DFT results

r2SCAN gives tetragonal B2La2N2NiRu [P-4m2] a reflectance at 450 nm of 39 %, a reflectance at 550 nm of 46 %, a reflectance at 633 nm of 45 % and a reflectance at 650 nm of 44 %.
r²SCAN+rVV10 gives rhombohedral BiNi2Te3 [R-3m] a reflectance at 450 nm of 53 %, a reflectance at 550 nm of 56 %, a reflectance at 633 nm of 57 % and a reflectance at 650 nm of 58 %.
r2SCAN predicts that monoclinic Al2PdSr2 [C2/c] has a reflectance at 450 nm of 48 %, a reflectance at 550 nm of 57 %, a reflectance at 633 nm of 56 % and a reflectance at 650 nm of 56 %.
r2SCAN gives tetragonal CuTc2U [P4/mmm] a reflectance at 450 nm of 62 %, a reflectance at 550 nm of 64 %, a reflectance at 633 nm of 64 % and a reflectance at 650 nm of 65 %.
r2SCAN gives tetragonal La2Pt3RuSi4 [P-4m2] a reflectance at 450 nm of 44 %, a reflectance at 550 nm of 46 %, a reflectance at 633 nm of 49 % and a reflectance at 650 nm of 50 %.
r2SCAN gives monoclinic Ca3Ga3Zn [C2/m] a reflectance at 450 nm of 46 %, a reflectance at 550 nm of 57 %, a reflectance at 633 nm of 58 % and a reflectance at 650 nm of 58 %.
r²SCAN+rVV10 predicts that PdIrTe4 [P2/m] has a reflectance at 450 nm of 53 %, a reflectance at 550 nm of 59 %, a reflectance at 633 nm of 60 % and a reflectance at 650 nm of 60 %.
r2SCAN predicts that hexagonal NiPZr [P6_3/mmc] has a reflectance at 450 nm of 39 %, a reflectance at 550 nm of 43 %, a reflectance at 633 nm of 44 % and a reflectance at 650 nm of 44 %.
r2SCAN predicts that tetragonal Hg2Na3 [P4_2/mnm] has a reflectance at 450 nm of 66 %, a reflectance at 550 nm of 75 %, a reflectance at 633 nm of 82 % and a reflectance at 650 nm of 82 %.
r2SCAN gives orthorhombic In5Pd4Sr2 [Fmmm] a reflectance at 450 nm of 47 %, a reflectance at 550 nm of 57 %, a reflectance at 633 nm of 61 % and a reflectance at 650 nm of 62 %.
r2SCAN gives tetragonal AlAu4 [I4/m] a reflectance at 450 nm of 57 %, a reflectance at 550 nm of 70 %, a reflectance at 633 nm of 76 % and a reflectance at 650 nm of 77 %.
r2SCAN predicts that trigonal AgAl3Ga7 [P3m1] has a reflectance at 450 nm of 84 %, a reflectance at 550 nm of 83 %, a reflectance at 633 nm of 83 % and a reflectance at 650 nm of 83 %.